{"formula": "first saddle point along the path for aqueous-phase Si–N cleavage by HF2⁻ in a SiF3–N(SiH3)2 cluster representing silicon nitride", "case": "4 further explicit waters, etchant at 1 mol/L, associative path; at this point: Si-F forms", "xc": "B3LYP-D4/C-PCM", "internuclear distance of the scissile Si–N bond to the leaving group [Å]": 1.685, "absolute value of the imaginary frequency [cm⁻¹]": 67, "length of the forming Si–F bond [Å]": 2.477, "attack angle relative to the bond to the leaving group [degrees]": 81}
{"formula": "SiF3–NHSi(NH2)3 molecule in water", "case": "before any attack on the bond shown by the dash", "xc": "B3LYP-D4/C-PCM", "internuclear distance of the scissile Si–N bond to the leaving group [Å]": 1.663}
{"formula": "INT3 species formed when aqueous HF cleaves the Si-N bond of the silicon nitride cluster model Si(NH2)2(OH)-NHSiH3", "case": "6 further explicit waters, etchant at 1 mol/L, associative path; at this point: adduct", "xc": "B3LYP-D4/C-PCM", "internuclear distance of the scissile Si–N bond to the leaving group [Å]": 1.733}
{"formula": "transition state 1 of the aqueous Si(NH2)3-NH2 + H3PO4 reaction (Si-N cleavage, silicon nitride cluster model)", "case": "2 further explicit waters, etchant at 1 mol/L, associative path; at this point: Si-O forms and H transfer", "xc": "B3LYP-D4/C-PCM", "internuclear distance of the scissile Si–N bond to the leaving group [Å]": 1.873, "absolute value of the imaginary frequency [cm⁻¹]": 37, "length of the forming Si–O bond [Å]": 2.820, "attack angle relative to the bond to the leaving group [degrees]": 168}
{"formula": "first saddle point along the path for aqueous-phase Si–N cleavage by H2F3⁻ in a Si(NH2)2(OH)–N(SiH3)2 cluster representing silicon nitride", "case": "3 further explicit waters, etchant at 1 mol/L, associative path; at this point: Si-F forms and H transfer", "xc": "B3LYP-D4/C-PCM", "internuclear distance of the scissile Si–N bond to the leaving group [Å]": 1.724, "absolute value of the imaginary frequency [cm⁻¹]": 157, "length of the forming Si–F bond [Å]": 2.330, "attack angle relative to the bond to the leaving group [degrees]": 86}
{"formula": "second saddle point for aqueous scission of the Si-N bond in Si(OH)3-NHSiH3 by the F⁻ anion (silicon nitride cluster model)", "case": "2 further explicit waters, etchant at 1 mol/L, associative path; at this point: H transfer", "xc": "B3LYP-D4/C-PCM", "internuclear distance of the scissile Si–N bond to the leaving group [Å]": 1.919, "absolute value of the imaginary frequency [cm⁻¹]": 960}
{"formula": "the first transition state in the aqueous cleavage of the Si-N bond of Si(NHSiH3)2(NH2)-NHSiH3 (a cluster model of silicon nitride) by H3PO4 with H3O⁺", "case": "3 further explicit waters, etchant at 1 mol/L, its parts already together, associative path; at this point: Si-O forms", "xc": "B3LYP-D4/C-PCM", "internuclear distance of the scissile Si–N bond to the leaving group [Å]": 1.705, "absolute value of the imaginary frequency [cm⁻¹]": 78, "length of the forming Si–O bond [Å]": 2.332, "attack angle relative to the bond to the leaving group [degrees]": 81}
{"formula": "intermediate 2 of the Si(NHSiH3)2(NH2)-NH2 + H3PO4 reaction (Si–N cleavage, aqueous, silicon nitride cluster model)", "case": "3 further explicit waters, etchant at 1 mol/L, associative path; at this point: adduct", "xc": "B3LYP-D4/C-PCM", "internuclear distance of the scissile Si–N bond to the leaving group [Å]": 1.986, "d(Si–O) of the new bond [Å]": 1.670, "angle between the newly formed bond and the leaving-group bond [degrees]": 85}
{"formula": "second intermediate in the aqueous cleavage of the Si-N bond of Si(NH2)F2-N(SiH3)2 (a cluster model of silicon nitride) by HF with H3PO4", "case": "3 further explicit waters, etchant at 1 mol/L, its parts already together, associative path; at this point: adduct", "xc": "B3LYP-D4/C-PCM", "remark": "a structure keeps a stray imaginary mode", "internuclear distance of the scissile Si–N bond to the leaving group [Å]": 1.843, "d(Si–O) of the new bond [Å]": 1.879, "angle between the newly formed bond and the leaving-group bond [degrees]": 93}
{"formula": "the second transition state in the aqueous cleavage of the Si-N bond of Si(OH)3-N(CH3)SiH3 (a cluster model of SiCN) by F⁻", "case": "3 further explicit waters, etchant at 1 mol/L, associative path; at this point: H transfer", "xc": "B3LYP-D4/C-PCM", "internuclear distance of the scissile Si–N bond to the leaving group [Å]": 1.895, "absolute value of the imaginary frequency [cm⁻¹]": 1044}
{"formula": "third transition state in the aqueous cleavage of the Si-N bond of Si(NH2)2(OH)-N(SiH3)2 (a cluster model of silicon nitride) by HF2⁻ with NH4⁺", "case": "3 further explicit waters, etchant at 1 mol/L, its parts already together, associative path; at this point: Si-F forms", "xc": "B3LYP-D4/C-PCM", "internuclear distance of the scissile Si–N bond to the leaving group [Å]": 1.735, "absolute value of the imaginary frequency [cm⁻¹]": 101, "length of the forming Si–F bond [Å]": 2.718, "attack angle relative to the bond to the leaving group [degrees]": 170}
{"formula": "transition state 1 of the aqueous Si(OH)3-NHSiH3 + H3PO4 reaction (Si-N cleavage, silicon nitride cluster model)", "case": "1 further explicit water, etchant at 1 mol/L, associative path; at this point: Si-O forms", "xc": "B3LYP-D4/C-PCM", "internuclear distance of the scissile Si–N bond to the leaving group [Å]": 1.848, "absolute value of the imaginary frequency [cm⁻¹]": 53, "length of the forming Si–O bond [Å]": 2.716, "attack angle relative to the bond to the leaving group [degrees]": 170}
{"formula": "second TS of Si-N bond scission by HF in aqueous solution (Si(NH2)3-NH2 cluster model of silicon nitride)", "case": "6 further explicit waters, etchant at 1 mol/L, associative path; at this point: Si-N breaks", "xc": "B3LYP-D4/C-PCM", "internuclear distance of the scissile Si–N bond to the leaving group [Å]": 2.588, "absolute value of the imaginary frequency [cm⁻¹]": 82}
{"formula": "transition state no. 3 for the H3PO4-aided aqueous hydrolysis of the Si-N bond in the SiCN cluster model Si(OH)3-N(CH3)SiH3", "case": "3 further explicit waters, etchant at 1 mol/L, associative path; at this point: Si-N breaks", "xc": "B3LYP-D4/C-PCM", "internuclear distance of the scissile Si–N bond to the leaving group [Å]": 2.405, "absolute value of the imaginary frequency [cm⁻¹]": 175}
{"formula": "fourth intermediate in the aqueous cleavage of the Si-N bond of Si(NH2)2(OH)-NHSiH3 (a cluster model of silicon nitride) by H3PO4", "case": "6 further explicit waters, etchant at 1 mol/L, associative path; at this point: adduct", "xc": "B3LYP-D4/C-PCM", "internuclear distance of the scissile Si–N bond to the leaving group [Å]": 1.822}
{"formula": "IM2 along the aqueous-phase pathway for Si–N bond breaking by the H2PO4⁻ anion in the Si(NHSiH3)F2-NHSiH3 cluster model of silicon nitride", "case": "3 further explicit waters, etchant at 1 mol/L, associative path; at this point: adduct", "xc": "B3LYP-D4/C-PCM", "internuclear distance of the scissile Si–N bond to the leaving group [Å]": 1.977, "d(Si–O) of the new bond [Å]": 1.669, "angle between the newly formed bond and the leaving-group bond [degrees]": 85}
{"formula": "the first intermediate in the aqueous cleavage of the Si-N bond of SiF2-NH in the ring SiF2NH(SiH2NH) (a cluster model of silicon nitride) by water", "case": "3 further explicit waters, in pure water, associative path; at this point: adduct", "xc": "B3LYP-D4/C-PCM", "internuclear distance of the scissile Si–N bond to the leaving group [Å]": 1.846, "d(Si–O) of the new bond [Å]": 1.751, "angle between the newly formed bond and the leaving-group bond [degrees]": 94}
{"formula": "first transition state of Si-N bond cleavage by the F⁻ ion in Si(NH2)2(OH)-NHSiH3, a SiN_x cluster model, in aqueous solution", "case": "4 further explicit waters, etchant at 1 mol/L, associative path; at this point: Si-F forms", "xc": "B3LYP-D4/C-PCM", "internuclear distance of the scissile Si–N bond to the leaving group [Å]": 1.724, "absolute value of the imaginary frequency [cm⁻¹]": 114, "length of the forming Si–F bond [Å]": 2.437, "attack angle relative to the bond to the leaving group [degrees]": 79}
{"formula": "reaction of SiH3N(CH3)2 with (CH3)2NNH2 to form SiH3NHN(CH3)2 and HN(CH3)2 in the gas phase", "xc": "ωB97X-D3(BJ)", "new Si–N bond length in the first product [Å]": 1.72, "Mayer bond index for the Si-N bond formed in the first product": 1.12, "Hirshfeld charge q(Si) in the first product [e]": 0.34, "length of the newly formed H–N bond in the second product [Å]": 1.01, "Mayer bond index for the H-N bond formed in the second product": 0.98}
{"formula": "Si(CH3)(OH)2-NHSiH3 cluster model of SiCN at the second transition state of Si–N cleavage by H3PO4(aq) with H3O⁺(aq)", "case": "3 further explicit waters, etchant at 1 mol/L, its parts already together, associative path; at this point: Si-N breaks", "xc": "B3LYP-D4/C-PCM", "internuclear distance of the scissile Si–N bond to the leaving group [Å]": 2.676, "absolute value of the imaginary frequency [cm⁻¹]": 73}
{"formula": "third intermediate in the aqueous cleavage of the Si-N bond of Si(NH2)F2-N(SiH3)2 (a cluster model of silicon nitride) by HO2⁻ (keeping its O-O bond)", "case": "3 further explicit waters, etchant at 1 mol/L, associative path; at this point: adduct", "xc": "B3LYP-D4/C-PCM", "internuclear distance of the scissile Si–N bond to the leaving group [Å]": 1.804}
{"formula": "TS3 of aqueous Si-N bond cleavage in Si(CH3)(NH2)2-NHSiH3 (a SiCN cluster model) by HF2⁻ with NH4⁺", "case": "3 further explicit waters, etchant at 1 mol/L, its parts already together, associative path; at this point: Si-F forms", "xc": "B3LYP-D4/C-PCM", "internuclear distance of the scissile Si–N bond to the leaving group [Å]": 1.735, "absolute value of the imaginary frequency [cm⁻¹]": 74, "length of the forming Si–F bond [Å]": 2.660, "attack angle relative to the bond to the leaving group [degrees]": 170}
{"formula": "first saddle point along the path for aqueous-phase Si–N cleavage by HF2⁻ in a Si(OH)3–NHSiH3 cluster representing silicon nitride", "case": "4 further explicit waters, etchant at 1 mol/L, associative path; at this point: Si-F forms and H transfer", "xc": "B3LYP-D4/C-PCM", "internuclear distance of the scissile Si–N bond to the leaving group [Å]": 1.715, "absolute value of the imaginary frequency [cm⁻¹]": 154, "length of the forming Si–F bond [Å]": 2.236, "attack angle relative to the bond to the leaving group [degrees]": 79}
{"formula": "the first transition state in the aqueous cleavage of the Si-N bond of Si(CH2SiH3)(OH)2-NHSiH3 (a cluster model of SiCN) by H3PO4 with H3O⁺", "case": "3 further explicit waters, etchant at 1 mol/L, its parts already together, associative path; at this point: Si-O forms", "xc": "B3LYP-D4/C-PCM", "internuclear distance of the scissile Si–N bond to the leaving group [Å]": 1.869, "absolute value of the imaginary frequency [cm⁻¹]": 46, "length of the forming Si–O bond [Å]": 2.606, "attack angle relative to the bond to the leaving group [degrees]": 170}